First-principles data

crystal  space group  system  functional  formation energy [eV]
Hf3Te2  I4/mmm  neutral Te vacancy, Te-rich  r²SCAN+rVV10  3.26
Y$_{5}$Ge$_{2}$O$_{12}$  No. 12  neutral Y vacancy defect (Vac$_{Y}$), site 4i at 0.31 0 0.66, Y-rich  r2SCAN  11.41
SnZrTe  No. 129  neutral Zr vacancy defect (Vac$_{Zr}$), Zr-rich  r2SCAN  2.28
D022 Al$_{3}$Ta  -  neutral Al vacancy defect (Vac$_{Al}$), site 2b at 0 0 0.5, Al-rich  r2SCAN  2.04